First-principles data

With r2SCAN on r2SCAN+rVV10 geometries, we obtain for a surface Mo atom (bonded to H, O and 10 Mo; 1.2 Å below the adsorbate-free surface's top heavy atom) beside reacted CF3COOH (split into C2F3O2 (on Mo) and H (on Mo)) on Mo(110), with half a layer of O in threefold hollows (2×1) (coverage 0.89 per nm²) (remark: other products may be lower) a ground-state Bader charge of Mo of 0.49 e and a final-state Bader charge of Mo, including the core-hole charge of 0.04 e.